First-principles data

When monoclinic Co1 O4 Te1 (space group P21/c) is calculated with a learned potential, at 300 K with vibrations, on a structure that the potential relaxed and DFT didn't, the V(300 K) from an ML potential including phonons is 11.08 Å³/atom.
We ran a learned potential, at 300 K with vibrations, on a structure that the potential relaxed and DFT didn't on orthorhombic Al3 Ir4 Zn1 (space group Pmmm) and found that its V(300 K) from an ML potential including phonons is 13.40 Å³/atom.